With HSE06 hybrid DFT, we obtain for Li on the Cd site in hexagonal CdSe a d_NN(Li–Se) at q = +1 of 2.41 Å and a magnitude of the Li displacement from its lattice site for defect charge +1 of 0.49 Å.
Calculations on Li on W's site in 2H-WSe2 (P63/mmc) with DD-RSH-CAM yield a d_NN(Li–Se) at q = 0 of 2.55 Å, a magnitude of the Li displacement from its lattice site for defect charge 0 of 0.15 Å, a d_NN(Li–Se) at q = -2 of 2.56 Å and a magnitude of the Li displacement from its lattice site for defect charge -2 of 0.07 Å.